{"compound": "Cs2BaCd2Te4", "space_group": "C2/m", "method": "TASK", "remark": "doubtful", "electron effective mass [m_e]": 0.50}
{"compound": "C6H8Cl6Cu2N4", "space_group": "P-1, #2", "system": "under biaxial strain of -0.8% in the (001) plane", "method": "rVV10", "remark": "not the ground state; doubtful: the gap is so narrow that the bands may be inverted", "electron effective mass [m_e]": 2.63}